Simulation summary

| formula | symmetry | case | theory | remark | result |
|---|---|---|---|---|---|
| Ga3Se2S | - | freestanding sheet | PBE0@PBE | - | calculated bandgap 3.45 eV |
| CaMnSi(100) slab | P4/nmm | 3.9 Å film | PBE | - | work function φ 2.63 eV |
| Cd3ZnSe3Te | P3m1 | Bi_Te center, 1 in 4 | revPBE | doubtful: it includes the strain energy of another functional's geometry | energy of substitution 1.96 eV |
| MgZnTe2 | P3m1 | neutral V_Zn center, 36-atom cell | PBEsol | - | average nearest-neighbor outward relaxation at the defect site -0.107 angstrom; max. displacement of host atoms 0.369 angstrom |
| boron nitride | P-6m2 | S_N center (site 1 of 2), 1 in 18 | PBE+D2 | - | total magnetization of the cell 1 μB |
| ZrTiS4 | P-3m1 | neutral V_Zr center, 24-atom cell | LDA | doubtful: the moment doesn't fit the electron count, so bands are partly filled on this k-mesh | total magnetization of the cell 1.379 μB; maximum local spin moment 0.118 μB |
| MgCdTe2(11-20) slab | R3m | 7.0 Å film | LDA | - | ionization potential (IP) 5.71 eV |
| In3Ga5Sb8 | Pm | - | PBE | - | unit-cell parameter a 7.819 angstrom; cell parameter along the b axis 4.509 angstrom; unit-cell edge length c 14.95 angstrom |
| calcium monosilicide | - | (001) surface slab, about 10 Å thick, with Y for the outermost Ca | PBEsol | - | work function φ 3.26 eV |
| alpha′-FeCo(110) slab | - | 9.9 Å film | PBEsol | - | mean distance to the closest neighbouring atom 2.385 angstrom; slab thickness between the outermost nuclei 7.968 angstrom; closest atom–atom distance 2.324 angstrom |
| titanium orthosilicate | Cmmm | - | PBE | - | unit-cell parameter a 6.283 angstrom; cell parameter along the b axis 6.350 angstrom; unit-cell edge length c 2.801 angstrom |
| dinickel germanide(10-10) slab | P63/mmc | 10.3 Å film | LDA | - | density of states within about 0.2 eV of the Fermi energy 0.639 states/eV per atom |
| BaSrZr2O6 | Fm-3m | - | SevenNet-0 (machine-learned potential) | - | Poisson's ratio (Hill) 0.263; isotropic aggregate VP 7.003 km s⁻¹; speed of sound (shear waves, polycrystal) 3.973 km s⁻¹; ΘD (elastic) 532.0 K |
| HfMoN2 | P-6m2 | - | PBE | - | density of states within about 0.4 eV of the Fermi energy 0.444 states/eV per atom |
| TiTaNbC3 | Imm2 | (010) surface, 4.4 Å film | rev-vdW-DF2 | - | density of states within about 0.2 eV of the Fermi energy 0.456 states/eV per atom |
| platinum disulfide | P-3m1 | freestanding sheet, 2 layers | LDA | - | ionization potential (IP) 5.70 eV |